DFT results

Crystal & Symmetry & System & Method & Remark & Result \\
\hline
α-quartz SiO2 & P3221 & Ge on Si's site next to interstitial F, charge 0, spin 1/2, about C1 symmetry, nucleus: Si with 4 O at 1.60 to 1.67 Å, 1.67 Å from the atom with the most spin & PBEsol on HSE06 geometries & HSE06, which gave the structure, may spread the hole too far; the isotropic part lacks core polarization & A$_{iso}$(²⁹Si) 21.1 MHz; axial component b of the ²⁹Si hyperfine tensor (A∥ = a + 2b) -0.64 MHz \\
electron-induced cleavage of a free Co(PF$_3$)$_3$ molecule into neutral Co(PF$_3$)$_2$, the PF$_3$⁺ fragment ion and 2 outgoing electrons & - & - & PBE0-D3(BJ)//ωB97X-D3(BJ) & not checked against measurements; the double hybrid and the other functionals disagree & minimum energy thermochemically required for the reaction at 0 K 12.80 eV \\
free-standing (111) slab of nonpolar orthorhombic (Pbcn) HfO$_2$ with 5 cation layers & - & indexed in a 4.9 × 5.7 × 5.2 Å basis, double-sided H$_2$O adsorption, 4 per side per 48 Å² cell & r2SCAN+rVV10 & not checked against measurements; some molecules are loosely bound and turn easily; sensitive to the arrangement of H & average net cation charge from Bader analysis in cation layer 1, counted from the termination with the higher vacuum level 2.67 e; average net cation charge from Bader analysis in cation layer 2, counted from the termination with the higher vacuum level 2.67 e; average net cation charge from Bader analysis in cation layer 3, counted from the termination with the higher vacuum level 2.67 e; average net cation charge from Bader analysis in cation layer 4, counted from the termination with the higher vacuum level 2.67 e; average net cation charge from Bader analysis in cation layer 5, counted from the termination with the higher vacuum level 2.67 e \\
H diffusion in bulk bcc Mo & - & - & RPBE & the same calculation in r2SCAN missed its lab check & substitutional H energy relative to the most stable H site there 1.80 eV; energy of H in the interstitial position above its ground-state configuration there 0.00 eV \\